Computed values

compound  space group  case  functional  remark  result  experimental value
Ba3PbO(10-11) surface  P63/mmc  -  r2SCAN  may be polar  surface energy 0.51 J/m2  -
PtGa(10-10) surface  P63/mmc  -  r2SCAN  -  work function 4.48 eV  -
Hf3Ti2SnB8  P-6m2  -  PBEsol  -  phonon-limited resistivity at 300 K 10.0 μΩ cm  -
NiCu4Zn4  I4/mmm  -  r2SCAN  -  shear modulus 44 GPa; Young's modulus 119 GPa  -
As2TeS2  Pnn2  -  r2SCAN  -  calculated least direct gap 1.60 eV  -
Ga3Ge3RuSi2AsO8  R3  -  r2SCAN  -  volume 14.2 Å³/atom  -
PHF4  Pnma  -  r2SCAN+rVV10  -  density 2.54 g/cm³; energy above competing phases 21 meV/atom; cohesive energy 3.86 eV/atom  -
Pt2SeS  P42/mcm  -  r2SCAN+rVV10  -  bulk modulus 135 GPa  -
Cd2SbAs  Pca21  -  strained cells' levels (r2SCAN, without spin-orbit coupling)  -  electrons' deformation potential 3.1 eV  -
CaAu2Si2  I4/mmm  -  r2SCAN+rVV10  -  density 8.73 g/cm³; energy above competing phases -12 meV/atom; cohesive energy 4.40 eV/atom; states at Fermi level 0.25 per eV per atom  -
Mg12SeS22  P3  -  HSE06  -  density 2.64 g/cm³; energy above competing phases 48 meV/atom  -
MnF2  Pa-3  -  r2SCAN  -  formation energy -2.88 eV/atom  MnF2 (P42/mnm): formation enthalpy -2.747 eV/atom (single crystal, 298 K)
CuGaSi2N4  Pc  -  r2SCAN+rVV10  -  shear modulus 124 GPa; Young's modulus 314 GPa  -
LaMo3O6  P-1  temperature: 900, bands: hse06, carriers: electrons, doping: 19  derived from AMSET without the carriers' screening of phonons (r2SCAN's bands fitted to HSE06's, with spin-orbit coupling), and from the phonons' Boltzmann equation (r2SCAN)  -  peak figure of merit with electrons at 900 K for the lattice scaled from 300 K 0.11  -
TaSbO5  P-1  -  r2SCAN  -  volume 11.8 Å³/atom  -
Bi3S4Cl  R3m  -  r2SCAN  -  static dielectric constant 45.0  -
KYSnS4  P-1  -  HSEsol  -  electronic permittivity 4.52; lowest optical vibration at Γ 64 cm⁻¹; highest vibration at Γ, with the longitudinal shift 345 cm⁻¹  -
Mg2ZnO3  Immm  temperature: 300, grain: 20, mass of: Zn, mass: 24.3  Boltzmann equation in r2SCAN, with Zn's mass set to 24.3  -  mean lattice thermal conductivity at 300 K by the Boltzmann equation in r2SCAN, with one element's mass changed 29.65 W/(m K); lattice thermal conductivity in its best direction at 300 K by the Boltzmann equation in r2SCAN, with one element's mass changed 32.64 W/(m K); lattice thermal conductivity in its worst direction at 300 K by the Boltzmann equation in r2SCAN, with one element's mass changed 27.70 W/(m K); ratio of the best direction's lattice thermal conductivity to the worst's at 300 K by the Boltzmann equation in r2SCAN, with one element's mass changed 1.18; mean lattice thermal conductivity with one isotope of each element at 300 K by the Boltzmann equation in r2SCAN, with one element's mass changed 30.98 W/(m K); mean width of the phonons, as a share of their frequency, at 300 K by the Boltzmann equation in r2SCAN, with one element's mass changed 1.26 %  -
K3Bi3Ti4V2O18  P2  -  r2SCAN, at 0 K, by one route  -  spontaneous polarisation 125.3 μC/cm²  -
Co4SiO8  F-43m  -  r2SCAN+U  -  formation energy -1.52 eV/atom  -
AlSbO4  I41md  temperature: 300, mass of: Sb, mass: 180.9  Boltzmann equation in PET-MAD, on a structure that the potential relaxed and DFT didn't, with Sb's mass set to 180.9  -  share of the lattice thermal conductivity that is tunnelling between modes at 300 K by the Boltzmann equation in a learned potential, with one element's mass changed 1.80 %; share of the heat-carrying phonons' scattering that is by four-phonon collisions at 300 K by the Boltzmann equation in a learned potential, with one element's mass changed 1.8 %; free path beyond which half of the heat is carried at 300 K by the Boltzmann equation in a learned potential, with one element's mass changed 99.3 nm; lattice thermal conductivity along a at 300 K by the Boltzmann equation in a learned potential, with one element's mass changed 23.29 W/(m K); lattice thermal conductivity along b at 300 K by the Boltzmann equation in a learned potential, with one element's mass changed 23.29 W/(m K); lattice thermal conductivity along c at 300 K by the Boltzmann equation in a learned potential, with one element's mass changed 30.98 W/(m K)  -
PtSiS  P213  -  r2SCAN+D4  -  bulk modulus 163 GPa  -
MgAl2SiP4  I-42m  temperature: 300  Boltzmann equation in PET-MAD, on a structure that the potential relaxed and DFT didn't  -  mean lattice thermal conductivity at 300 K by the Boltzmann equation in a learned potential 45.87 W/(m K); lattice thermal conductivity in its best direction at 300 K by the Boltzmann equation in a learned potential 46.54 W/(m K); lattice thermal conductivity in its worst direction at 300 K by the Boltzmann equation in a learned potential 44.53 W/(m K); ratio of the best direction's lattice thermal conductivity to the worst's at 300 K by the Boltzmann equation in a learned potential 1.05; mean lattice thermal conductivity with one isotope of each element at 300 K by the Boltzmann equation in a learned potential 46.83 W/(m K); mean width of the phonons, as a share of their frequency, at 300 K by the Boltzmann equation in a learned potential 0.39 %  -
CdV2O4  I41/a  temperature: 300  r2SCAN+U  without scattering by spins  lattice thermal conductivity in its best direction at 300 K by the Boltzmann equation in r2SCAN+U 11.03 W/(m K); mean lattice thermal conductivity with one isotope of each element at 300 K by the Boltzmann equation in r2SCAN+U 10.98 W/(m K); lattice thermal conductivity along a at 300 K by the Boltzmann equation in r2SCAN+U 11.03 W/(m K); lattice thermal conductivity along b at 300 K by the Boltzmann equation in r2SCAN+U 11.03 W/(m K); lattice thermal conductivity along c at 300 K by the Boltzmann equation in r2SCAN+U 10.49 W/(m K)  -
Cu2MgTe2  P-3m1  -  r2SCAN  -  bulk modulus 61 GPa  -
GdAu3O6  P-1  -  HSE06, on the structure from r2SCAN  -  electronic permittivity in HSE06 5.77  -
Ni7GeO12  P1  -  r2SCAN+U  -  shear modulus 108 GPa; Young's modulus 277 GPa  -
Sc6As5Se  C2/m  -  anisotropic Eliashberg theory in r2SCAN  -  superconducting temperature by anisotropic Eliashberg theory in r2SCAN 0.0 K  -
Ba4HfBi4  P-43n  -  HSE06  -  calculated band gap 1.43 eV  -
ZrNb8  I4/mmm  -  isotropic Eliashberg theory in r2SCAN  -  superconducting temperature by isotropic Eliashberg theory 18.0 K  -
KBa3Ti2Nb2O12  P-4m2  (210) surface  r2SCAN  -  surface energy 1.17 J/m2  -
SrBi2Ti2Nb2O12  P-4m2  -  r2SCAN, from the optical spectrum  -  plasma energy of the free electrons 3.63 eV  -